Computed values

HSE06 on r²SCAN+rVV10 geometries predicts that a free-standing (112) film of 8 cation layers cut from tetragonal (P42/nmc) Hf0.5Zr0.5O2 (indexed on a 3.6 × 3.6 × 5.2 Å cell, Hf and Zr in alternate planes, with 3 × (O replaced by NH) on each face per 37 Å² cell) (remark: not checked against measurements; it may have no barrier to the lower form; only metastable) has an E_surf (mean of both faces, relative to the crystal and free NH3 and H2O at 0 K) of 2.64 J m⁻² and a ΔE vs. bulk m-phase (P21/c) and free NH3 and H2O at 0 K of 880.4 meV per cation.